{"compound": "C6H12N2Te4Sn", "space_group": "No. 15", "method": "DFT-HSE06", "remark": "doubtful: it includes the strain energy of another functional's geometry", "heat of formation [eV atom⁻¹]": 0.02}